Computed values

Compound	Space group	Method	Result
Sb(SH)S	Pnma	r2SCAN+rVV10	electron effective mass m* 0.39 m_e
ZnCr2O7	P21	r2SCAN shifted to the HSE06 gap	principal refractive index at 589 nm (38° from a) 2.09; index of refraction for b-polarized light (589 nm) 2.10; n(589 nm) at 26° from c 2.11
InSiPo	R-3m	r2SCAN+rVV10	energy separation between the two highest valence bands 0.02 eV
Mg2UO2(PO4)2	C2/m	r2SCAN	6d-projected electron count per U site in the occupied bands 1.7; occupied U 6d band center relative to the valence band maximum -3.69 eV; 5f-projected electron count per U site in the occupied bands 2.5; occupied U 5f band center relative to the valence band maximum -2.06 eV; 3p-projected electron count per P site in the occupied bands 1.0; occupied P 3p band center relative to the valence band maximum -4.93 eV
LaAlSi	I-4m2	r2SCAN	L* (CIELAB colour) 75; color coordinate a* 2; CIELAB b* (+ yellow, − blue) 3; CIELAB chroma C* 4
SrLaAgTe2S	Cmcm	HSE06	calculated bandgap 1.54 eV
Cu5AuAl2	Pbam	r2SCAN	L* (CIELAB colour) 77; color coordinate a* 11; CIELAB b* (+ yellow, − blue) 0.00; CIELAB chroma C* 11
LaIr2Ge	I4_1/amd	r2SCAN	5d-projected electron count per La site in the occupied bands 2.1; mean energy of the filled lanthanum 5d states measured from the Fermi level -2.90 eV; 4f-projected electron count per La site in the occupied bands 0.2; mean energy of the filled lanthanum 4f states measured from the Fermi level -2.00 eV; 5d-projected electron count per Ir site in the occupied bands 8.0; mean energy of the filled iridium 5d states measured from the Fermi level -2.85 eV